oxygen adlayer on a Re(0001) slab at +6% strain with the second metal layer replaced by Ir
functional: HSE06 (free layers: 2, k points: 12, layers: 4)
O adsorption energy from 1/2 to 1 ML: -3.41 eV

oxygen on a monolayer of Pt on Pd(111) at +2% strain
functional: r2SCAN (four layers)
O adsorption energy from 1/2 to 1 ML: 0.29 eV